[optB88-vdW] In2SeS (P63mc), sheet, 2 layers (remark: doubtful): ionization potential (IP) = 6.33 eV
[optB88-vdW] monoclinic NbS₆TaW (Cm), two-dimensional structure, number of layers: 1: ionization potential (IP) = 5.96 eV
[DFT (LDA)] ilmenite-type MgSnO3 (R-3), (11-20) surface, 10.7 Å film: ionization potential (IP) = 7.08 eV
[PBE0@PBE] HfSnS4 (Pc), (010) surface, 12.6 Å film: ionization potential (IP) = 7.04 eV
[PBE+D3(BJ)] rhombohedral gallium telluride (R3m), two-dimensional structure, 2L (remark: doubtful): ionization potential (IP) = 4.87 eV; vs lab value: GaTe (C2/m): ionisation energy = 4.95 eV
[DFT-PBEsol] vacancy-ordered double perovskite cesium hexabromoplatinate, (110) surface plane, 3.8 Å thin film: ionization potential (IP) = 6.26 eV
[r²SCAN+D3(BJ)] orthorhombic ordered ZnS₀.₄Se₀.₄Te₀.₂ (Imm2), (100) surface plane, 4.0 Å thin film: ionization potential (IP) = 5.37 eV
[DFT-PBEsol] gallium(II) sulfide, arsenic dopant on a sulfur site in a sheet, site fraction 1/18: ionization potential (IP) = 5.84 eV
[DFT-PBEsol] lautite (AsCuS), (010) surface plane, 5.6 Å thin film: ionization potential (IP) = 4.96 eV
[r²SCAN+D3(BJ)] InGaS3 (Cm), (010) surface, 7.6 Å film: ionization potential (IP) = 6.53 eV
[PBE+D3(BJ)] BiSbSe3 (R3m), sheet, 2 layers (remark: doubtful): ionization potential (IP) = 5.32 eV
[DFT-HSE06] trigonal ordered GaSe₀.₅S₀.₅ (P3m1), two-dimensional structure, 2L: ionization potential (IP) = 6.10 eV
[WC] Zn2SeTe (P3m1), (11-20) surface, 4.1 Å film: ionization potential (IP) = 5.76 eV
[DFT (LDA)] monoclinic ordered Ge₀.₅Si₀.₅O₂ (P2₁/c), (010) surface plane, 4.3 Å thin film: ionization potential (IP) = 8.84 eV
[PBEsol+D3(BJ)] trigonal AlIn₂NP₂ (P3m1), (112̄0) surface plane, 3.8 Å thin film: ionization potential (IP) = 5.48 eV
[DFT-r2SCAN] ordered BiSbSe₀.₅S₀.₅Te₂, two-dimensional structure: ionization potential (IP) = 5.35 eV